DFT results

- In3Se2 in Fdd2, (101) facet, top layer In, then Se, a half-occupied layer of In and Se: r²SCAN+rVV10 work function 4.26 eV
- BaCa2V2O8 in R-3, (01-12) facet, top layer O, then Ca, O and V: r2SCAN filled surface states above valence top 0.56 eV, tensile surface stress averaged over directions 0.1 N/m
- Sr4SeS3 in C2/m, S vacancy defect, Wyckoff position 2d (0, 0.5, 0.5), growth conditions most favorable for the defect: r²SCAN+rVV10 with HSE06 band edges (remark: further charges may be stable) formation energy with Fermi level in mid gap -0.69 eV
- V4CP2 in P-62m, (10-10) facet, top layer V2CP2, then V and, on the other side, top layer V, then V and V: r2SCAN mean surface energy 2.23 J/m², mean tensile surface stress averaged over directions 2.3 N/m
- monoclinic HfO2, N–Y complex (N_O–Y_Hf): PBE0 (remark: the host may rearrange around N_O–Y_Hf(+1)) transition level above valence band (+1/-2) 2.43 eV
- Mo4O11 in Pnma, (011) facet, top layer a half-occupied layer of O, then MoO: r2SCAN work function 5.86 eV
- Cd2TeSe in I-42d, N-on-Se substitution, Δμ at the growth limit of lowest defect ΔHf: r²SCAN+rVV10 with HSE06 band edges formation energy with Fermi level at valence band top (charge +1) 4.17 eV, formation energy with Fermi level at valence band top (charge 0) 3.47 eV, formation energy with Fermi level at valence band top (charge -1) 3.52 eV
- Cu2GaBS4 in I-4, (101) facet, top layer S, then B, S and Ga, from the bulk band edges: r2SCAN ionization energy 5.66 eV
- Na3AsS3 in P2_13, S-on-As antisite: r²SCAN with HSE06 band edges transition level above valence band (+1/-1) 1.58 eV, transition level below conduction band (+1/-1) 1.86 eV
- Zr13S24 in P-1, (113) facet, top layer Zr6S12, then Zr7S12: r2SCAN work function 4.51 eV
- RbHg3Cl7 in C2/m: r²SCAN+rVV10 formation energy -1.11 eV per atom
- RbY(SeO3)Cl2 in P-1, (010) facet, top layer O, then Cl: r2SCAN tensile surface stress averaged over directions 0.4 N/m
- In7AlP8 in F-43m, P vacancy defect, at (0.88, 0.88, 0.88) on a 16e lattice site: HSE06 (remark: further charges may be stable) transition level above valence band (+3/+1) 0.12 eV, transition level below conduction band (+3/+1) 1.58 eV, transition level above valence band (+1/-1) 1.18 eV, transition level below conduction band (+1/-1) 0.51 eV
- elpasolite Cs2NaBiF6 in Fm-3m, (100) facet, top layer NaBiF4, then Cs2F2, from the bulk band edges: HSE06 ionization energy 6.48 eV
- CuGa3P2Se2 in P-4m2, neutral Cu vacancy defect, copper-rich environment: r2SCAN formation energy 0.15 eV
- La5Pd2O12 in C2/m, (100) facet, top layer 4 O, then 2 La: r2SCAN work function 6.17 eV